Crystal	Symmetry	Case	Functional	Remark	Result
HfSnS₃Se	Cm, no. 8	-	PBE+D3(BJ)	doubtful	density of electronic states g(E) within roughly 0.2 eV on either side of the Fermi level 0.104 states/eV per atom
ordered Mg₀.₄Hg₀.₆Te	Imm2, no. 44	+2.25% shear strain between [100] and [010]	PBE0@PBE	-	calculated minimum direct energy gap 1.725 eV
ordered Hf₀.₅Zr₀.₅SiO₄	Immm, no. 71	-	DFT-PBEsol	-	directionally averaged hole effective mass (harmonic mean) 1.670 mₑ
InB₅N₆	P6̄2m, no. 189	at 2 GPa	DFT (LDA)	-	calculated minimum direct energy gap 2.026 eV